r²SCAN+rVV10 predicts that orthorhombic In3Se (space group No. 44) has an In–Se nearest-neighbor distance of 2.84 angstrom. r²SCAN+rVV10 shifted to the HSE06 gap predicts that triclinic C10H9N3O4 (space group No. 2) has a refractive index n (λ → ∞) of 1.90, an ε∞ of 3.63, an optical constant n at 589 nm of 2.02, a birefringence Δn at long wavelengths of 0.605, a birefringence Δn at 589 nm of 0.779 and an Abbe number of 8.0.